Computed values

At the DD-PBE0 level, F on O's site in amorphous Ga-Zn oxide (Ga:Zn = 1:2) (at an O site originally bonded to Ga at 1.92 Å, Zn at 1.96 Å, Zn at 1.99 Å, Zn at 2.09 Å) (remark: a learned potential made the glass; not checked against measurements; one site in one model; the ion has left its site, so it's more like an interstitial near a neutral vacancy; includes a lasting rearrangement of the glass) shows a charge-state transition level (+1/−1) under the CBM of 0.35 eV. According to vdW-DF2, tBuNH2 adsorbed on bare Mo(110) (non-dissociative adsorption, θ = 0.89 nm⁻²) (remark: the same calculation in r2SCAN+rVV10 missed its lab check) has an E_slab+ads − E_slab − E_ads,free of -1.00 eV. According to rev-vdW-DF2, O* + NH* → N* + OH* on Rh(211) (remark: not checked against measurements) has an energy of reaction with all species adsorbed separately of -0.24 eV. At the r²SCAN+rVV10 level, BaSnO3 with the perovskite structure ((110) film at +2% biaxial strain, space group Cmmm, pseudocubic axes a ≤ b) (remark: this method missed its lab check; r2SCAN+rVV10 missed a lab check of how strain shifts anatase's soft mode) shows a soft phonon frequency for polarization along a of 115 cm⁻¹, a soft-mode wavenumber along b of 115 cm⁻¹, an ω_soft (E ∥ c) of 125 cm⁻¹, a soft-mode fraction of the ionic dielectric tensor component ε_ion,aa of 0.25, a soft-mode fraction of the ionic dielectric constant along b of 0.24 and a soft-mode fraction of the ionic dielectric constant along c of 0.38. At the r2SCAN level, Li at the Hf position in monoclinic HfO2 (lowest-energy configuration for each charge state) (remark: not checked against measurements) shows a lowest of the three principal elastic dipole components, charge -1, Fermi level pinned to the VBM (positive = lattice dilation) of -6.2 eV, a second-largest principal value of the elastic dipole tensor Pij at q = -1 with the Fermi level at the valence band edge (positive sign for expansion) of 0.8 eV and a maximum eigenvalue of the elastic dipole tensor Pij for q = -1 and EF = E_VBM (positive = expansive) of 10.2 eV. According to LDA, a perovskite SrTiO3 supercell of 4 formula units with 1 Ti replaced by Y and another 1 by Nb (lowest-energy configuration found, zero stress, space group P1, pseudocubic axes with a ≤ b ≤ c) (remark: not checked against measurements) has a cell parameter a of 3.958 angstrom, a b-axis lattice constant of 3.974 angstrom, a c-axis length of 3.985 angstrom, a V/Z of 62.67 Å³, a ⟨B–X–B⟩ angle (B = octahedral cation, X = bridging anion) of 159.7 ° and a maximum lattice angle deviation from 90° of 0.2 °. At the r²SCAN + Boltzmann transport with a constant mean free path level, hexagonal Au1 In1 Lu1 (space group P-62m) (crystal structure from r2SCAN) (remark: not checked against measurements) shows a transverse Lorentz-force magnetoresistance Δρ/ρ (mean over three axes, B × MFP = 100 T nm) of 1.4 %, a transverse Lorentz-force magnetoresistance Δρ/ρ (mean over three axes, B × MFP = 1000 T nm) of 33 %, a longitudinal orbital magnetoresistance Δρ/ρ at Bℓ = 100 T nm, averaged over three axes of 0.70 % and a longitudinal orbital magnetoresistance Δρ/ρ at Bℓ = 1000 T nm, averaged over three axes of 13 %. At the LDA level, polar orthorhombic (Pca21) HfO2 with Al on 6.25% of the cation sites and compensating vacancies on 1.56% of the O sites ((001) film, -1% biaxial strain, one Hf30Al2O63 SQS, lowest-barrier unconstrained switching path found, 32 f.u.) (remark: not checked against measurements; the path passes a structure below both polar states) shows a ferroelectric switching energy barrier of 38.3 meV per formula unit.